DFT-r2SCAN run on YCo4Sn2Ge4 in I-42m finished: average volume per atom = 16 Å3/atom
DFT (LDA) run on Cu3NiTe4 in P-43m, Bi(Te), 1 in 16 (remark: doubtful: it includes the strain energy of another functional's geometry) finished: ΔE_sub = 0.7 eV